1. ZrBr$_3$ (zirconium tribromide) (space group P6$_3$/mcm, No. 193), V$_{\mathrm{Zr}}^{×}$ center, in the zirconium-rich limit, using a cell of 24 atoms: PBE+D3(BJ) defect formation energy 1.28 eV
2. H4 Mg3 O5 (space group P-3m1, No. 164), V$_{\mathrm{H}}^{×}$ center (site 2 of 2), relative to the pure elements, supercell of 48 atoms: SevenNet-l3i5 (machine-learned potential) (remark: doubtful: it includes the strain energy of another functional's geometry) defect formation energy 2.62 eV
3. rock-salt cesium chloride (space group Fm-3m, No. 225), Cl$_{\mathrm{i}}^{×}$ center, in the cesium-rich limit, using a cell of 32 atoms: PET-OMat-S (machine-learned potential) defect formation energy 3.90 eV
4. Ge2Si (space group I-4m2), neutral Cu interstitial, 30-atom cell, Si-rich: WC (remark: doubtful: it includes the strain energy of another functional's geometry) defect formation energy 1.65 eV